1. Ir_3 on Cl-terminated Si(100)-(2×1), one Cl per dimer atom, lowest form found, including any reaction with the surface: r2SCAN+rVV10 (remark: may include a change of the surface itself; an atom lies within the surface; it reacts with the surface, and a lower structure may well be missing) minimum Ir-Ir interatomic distance in the cluster 2.58 Å, shortest bond length to surface Si 2.18 Å, net Hirshfeld spin moment of the cluster 0.6 μ_B, E_adh (vs. isolated cluster at its as-adsorbed geometry, positive if bound) 12.80 eV
2. a 2-atom Ir cluster on bare β-Si3N4(0001), lowest heaped or upright form: r2SCAN+rVV10 (remark: the surface is metastable, as it has a lower form) minimum Ir-Ir interatomic distance in the cluster 2.28 Å, shortest bond length to surface N 2.06 Å, qB(cluster) -0.13 e, net Hirshfeld spin moment of the cluster 3.8 μ_B, E_adh (vs. isolated cluster at its as-adsorbed geometry, positive if bound) 4.72 eV
3. 3-atom Ir cluster on the TiN(111) surface terminated with a monolayer of F substituting for the next N layer, lowest form found, including any reaction with the surface: r2SCAN+rVV10 (remark: it reacts with the surface, and a lower structure may well be missing; an idealized termination) minimum Ir-Ir interatomic distance in the cluster 2.54 Å, shortest bond length to surface F 1.92 Å, qB(cluster) -0.99 e, net Hirshfeld spin moment of the cluster 0.6 μ_B, E_adh (vs. isolated cluster at its as-adsorbed geometry, positive if bound) 8.00 eV
4. 6-atom Ir cluster on the Rh(111) surface, lowest heaped or upright form: GGA-PBEsol minimum Ir-Ir interatomic distance in the cluster 2.45 Å, shortest bond length to surface Rh 2.49 Å, qB(cluster) -0.20 e, net Hirshfeld spin moment of the cluster 0.0 μ_B, E_adh (vs. isolated cluster at its as-adsorbed geometry, positive if bound) 16.07 eV